Computed values

r²SCAN+D3(BJ)-ATM run on trigonal TaZrS3Te (No. 156) finished: density of states within about 0.2 eV of the Fermi level = 0.663 states/eV per atom
PBE run on orthorhombic HfTa2TiSi4 (No. 25) finished: density of states within about 0.2 eV of the Fermi level = 0.458 states/eV per atom
r²SCAN+rVV10 run on orthorhombic Sb2B3N5 (No. 42) finished: density of states within about 0.2 eV of the Fermi level = 0.269 states/eV per atom
PBE run on CrPO2S2 (Cmmm) finished: density of states within about 0.2 eV of the Fermi level = 0.317 states/eV per atom, spin polarisation near the Fermi level = 53.45 %, largest spin moment on one atom = 2.938 μB
LDA run on orthorhombic RuIrNiCu (No. 25) finished: density of states within about 0.2 eV of the Fermi level = 1.012 states/eV per atom, mean Fermi velocity = 3.020 10⁵ m/s
r2SCAN run on monoclinic PtNiGeSi (No. 6), (010) biaxial strain, ε = +2% finished: density of states within about 0.2 eV of the Fermi level = 0.364 states/eV per atom
PBE run on A15 Nb3Os (Pm-3n) finished: density of states within about 0.2 eV of the Fermi level = 0.666 states/eV per atom
PBE+D3(BJ) run on rhombohedral Au2In3Sn (No. 160), uniaxially strained by +1.5% along [1-100] finished: density of states within about 0.2 eV of the Fermi level = 0.355 states/eV per atom